Q: What does r²SCAN ΔSCF on r²SCAN+rVV10 geometries give for a Si atom (in Cl5Si2; bonded to 2 Cl and Si, and to Si of the surface) of reacted Si2Cl6 (split into Cl5Si2 (on Si) and Cl (on Si)) on adsorbate-free Si(100) with buckled Si-Si dimers in a p(2×2) arrangement (adsorbed at an areal density of 0.85/nm²) (remark: its lab check passed, but had no case like this; other products may be lower)?
A: The silicon 2p3/2 ionisation energy referred to the adsorbate-free surface's vacuum level after calibration against a single measured line is 106.73 eV, the Si 2p3/2 CLS relative to the substrate component is 2.48 eV, the ΔBE_initial(Si 2p3/2) vs. substrate peak is 1.78 eV and the screening component of the substrate-referenced silicon 2p3/2 binding-energy shift is 0.70 eV.

Task: estimate the r²SCAN+rVV10 result for XeF₂ on hydroxylated rutile SnO₂ (110) with 4.7 on-top OH and 4.7 bridging OH groups per nm² (adsorbed as the whole molecule, 0.78 per square nanometre) (remark: not checked against measurements; depends on the slab's thickness).
Answer: adsorption energy, defined as E(adsorbate/surface) − E(surface) − E(free adsorbate) -0.48 eV

Task: estimate the r²SCAN+rVV10 result for the reaction CH3* + H* → CH4(g) (recombinative desorption) at the two atoms of one dimer (Ga-CH3 and P-H) on otherwise clean GaP(001)-2×4 with mixed dimers (2.36 nm² cell) (remark: the surface rearranged as it relaxed).
Answer: Bader atomic charge Q(Ga) of the reacting atom in the transition-state structure 0.57 e, Bader atomic charge Q(P) of the reacting atom in the transition-state structure -0.77 e, Bader atomic charge Q(H) of the reacting atom in the transition-state structure 0.11 e and Bader atomic charge Q(C) of the reacting atom in the transition-state structure -0.39 e

Task: estimate the r²SCAN on PBEsol geometries result for randomly placed interstitial O atoms in Ta in Im-3m (3.0 per 100 lattice sites).
Answer: approx. Ta share of PDOS(E_F) 100 % and approx. O share of PDOS(E_F) 0.0 %

Task: estimate the DFT-r2SCAN result for LiPtGa₂ in Fm-3m (structure optimized with r2SCAN).
Answer: ρλ at constant λ 11.0 ×10⁻¹⁶ Ω m²

Task: estimate the r²SCAN ΔSCF result for an In atom (neighbours O at 2.08, 2.08, 2.15 and 2.20 Å; H at 1.82 Å; nearest metal In at 3.17 Å; 1.82 Å from the defect) at interstitial H (charge -1; as H on metal; nearest metals In at 1.8 Å, Ga at 2.7 Å, Zn at 2.9 Å, Ga at 2.9 Å and In at 2.9 Å) in amorphous InGaZnO4 (cooled at 3 K/ps) (remark: not checked against measurements; a learned potential made the glass; usually not the lowest form at this charge; includes a lasting rearrangement of the glass; without the cell's charged background, about 0.2 eV higher per unit of positive charge).
Answer: core-electron binding energy shift ΔCEBE of In 3d from the In mean in the defect-free film -0.26 eV

Task: estimate the r²SCAN+rVV10 result for an interstitial Cr atom in ZnTe (remark: the guest may have taken a host atom's site).
Answer: d_min(Cr–Zn), q = 0 2.49 Å

Q: What does LC-ωPBE-D3(BJ)/SMD//B3LYP-D4 give for the aqueous cleavage of the Si-O bond of Si(OSi(OH)3)2(OH)-OSi(OH)3 (a cluster model of SiO2) by HF (explicit solvation by 3 further H2O, 1 mol dm⁻³ etchant, by an associative mechanism) (remark: this method missed its lab check)?
A: The G(reactant complex) − G(separated reactants) at 25 °C is 14.3 kJ/mol, the Gibbs free energy difference ΔG at 25 °C of transition state 1 (Si-F formation accompanied by H transfer) with respect to the sum of the isolated reactants is 63.6 kJ/mol, the free energy ΔG of the reaction intermediate referenced to infinitely separated reactants (adduct, 25 °C) is 55.9 kJ/mol and the free energy of the product complex with respect to the isolated reactants at 25 °C is 12.3 kJ/mol.

Task: estimate the rev-vdW-DF2 result for F in place of one Rh atom 4.5 Å below the stepped Rh(211) surface (remark: this method missed its lab check on pure metals).
Answer: E_sub (F from HF(g) − ½H₂(g), Rh to Rh(s)) 3.67 eV

Task: estimate the optB88-vdW//rev-vdW-DF2 result for the reaction Ru(chd)(CO)* → Ru(chd)* + CO* on Al-terminated RuAl(100) (chd: 1,3-cyclohexadiene) (remark: the same calculation in rev-vdW-DF2 missed its lab check; the saddle has no imaginary mode on a rigid slab).
Answer: forward activation barrier from the adsorbed reactant 1.55 eV

Q: What does DFT-PBEsol give for the band of the bend of OH bonded to Hf (one mode per cell) at the reacting site before the step O-H* + WF6 → O-WF5* + HF on hydroxylated monoclinic HfO2(-111), with 2.3 terminal OH and 2.3 bridging OH per nm² (1.3 nm² cell) (remark: not checked against measurements)?
A: The IR intensity per cell with the field normal to the surface is 16 km/mol.

Task: estimate the r²SCAN+rVV10 result for the reaction H2 → H* + H* (dissociative adsorption) on bare Ru(0001) (1.01 nm² cell).
Answer: TS bond length of the H–H bond that is cleaved 1.16 Å and lower bound on the imaginary frequency of the transition state 712 cm-1

Task: estimate the PBEsol + Boltzmann transport with electron-phonon scattering result for Tl in P63/mmc (remark: the same calculation in r2SCAN missed its lab check on Hall coefficients for a constant mean free path).
Answer: ordinary Hall coefficient R_0 at 295 K in a weak field parallel to a (negative for electron-like carriers) -1.28 ×10⁻¹⁰ m³/C, ordinary Hall coefficient R_0 in the low-field limit (T = 295 K, H ∥ c, negative for electrons) -0.681 ×10⁻¹⁰ m³/C, directionally averaged low-field Hall coefficient R_0 at T = 295 K -1.08 ×10⁻¹⁰ m³/C and Hall mobility μ_H limited by electron-phonon scattering (T = 295 K, from orientationally averaged quantities) 7.3 cm² V⁻¹ s⁻¹

Q: What does rev-vdW-DF2//r²SCAN+rVV10 give for the reaction SiMe3(NMe2) → SiMe3* + NMe2* (dissociative adsorption) on bare AlN film surface, (10-10) orientation (0.93 nm² slab cell) (remark: r2SCAN+rVV10 missed its lab check on barriers)?
A: The activation barrier from the adsorbed state is 0.32 eV, the ΔE‡ measured from the infinitely separated reactants is -1.41 eV and the activation energy for the back reaction is 0.94 eV.

Task: estimate the DFT-r2SCAN result for a defect pair of W substituting for Hf and an O interstitial in HfZrO₄ in Pc (alloy with ordered site occupancies, energetically preferred defect structure taken separately for each charge) (remark: not checked against measurements).
Answer: ε(0/-1) − E_v 2.81 eV, dε(0/-1)/dP, referenced to the VBM -1 meV/GPa and ∂(E_CBM − ε(0/-1))/∂P 14 meV/GPa

Task: estimate the rev-vdW-DF2//r²SCAN+rVV10 result for the reaction O-TaCl4* + NH3 → O-TaCl3(NH2)* + HCl (co-reactant's ligand exchange; following O-H* + TaCl5 → O-TaCl4* + HCl; the grafted Ta is bonded to one O and one OH of the surface) on hydroxylated α-cristobalite SiO₂(101) with 4.9 single silanols per nm² (1.63 nm² slab cell) (remark: r2SCAN+rVV10 missed its lab check on barriers).
Answer: activation barrier from the adsorbed state 1.48 eV, ΔE‡ measured from the infinitely separated reactants 0.08 eV, reverse barrier height with respect to the products in their adsorbed state 0.03 eV and effective energy barrier including the desorption step (largest climb from any state to any later state) 1.81 eV